Q: What does CCSD(T)//ωB97X-D3(BJ) give for the SiH3O⁻ + AlCl fragmentation channel in DEA to gaseous AlCl(OSiH3) (remark: not checked against measurements)?
A: The thermodynamic energy threshold E_thr at 0 K is 0.48 eV.

Task: estimate the PBE0-D3(BJ)//ωB97X-D3(BJ) result for the gas-phase dissociative electron attachment e⁻ + InCl3(thf) → InCl2(thf)⁻ + Cl (thf: tetrahydrofuran) (remark: not checked against measurements).
Answer: thermodynamic energy threshold E_thr at 0 K 1.14 eV

Task: estimate the B2GP-PLYP-D3(BJ)//ωB97X-D3(BJ) result for the gas-phase ion-pair formation e⁻ + GeMe3(OSiMe3) → GeMe2(OSiMe3)⁺ + CH3⁻ + e⁻ (remark: not checked against measurements).
Answer: thermodynamic energy threshold E_thr at 0 K 9.59 eV

Q: What does PBE0-D3(BJ)//ωB97X-D3(BJ) give for the gas-phase ion-pair formation e⁻ + Ni(MeCp)F → Ni(MeCp)⁺ + F⁻ + e⁻ (remark: not checked against measurements; a ground state's spin is unsure)?
A: The thermodynamic energy threshold E_thr at 0 K is 8.55 eV.

Q: What does r2SCAN-D4//ωB97X-D3(BJ) give for the gas-phase EI fragmentation MoO2S + e⁻ → [MoO2]⁺ + S + 2e⁻ (remark: not checked against measurements)?
A: The thermodynamic energy threshold E_thr at 0 K is 13.03 eV.

Task: estimate the r2SCAN-D4//ωB97X-D3(BJ) result for the gas-phase dissociative electron attachment e⁻ + TaMe4 → TaMe3⁻ + CH3 (remark: not checked against measurements; a structure keeps a stray imaginary mode; a ground state's spin is unsure).
Answer: thermodynamic energy threshold E_thr at 0 K 2.71 eV

Q: What does PBE0-D3(BJ)//ωB97X-D3(BJ) give for the gas-phase dissociative electron attachment e⁻ + ZnMe(NEt2) → ZnMe + NEt2⁻ (remark: not checked against measurements)?
A: The thermodynamic energy threshold E_thr at 0 K is 2.33 eV.

Task: estimate the CCSD(T)//ωB97X-D3(BJ) result for the gas-phase dissociative ionization e⁻ + ZnMe(O2CH) → Zn(O2CH)⁺ + CH3 + 2 e⁻ (remark: not checked against measurements).
Answer: thermodynamic energy threshold E_thr at 0 K 11.44 eV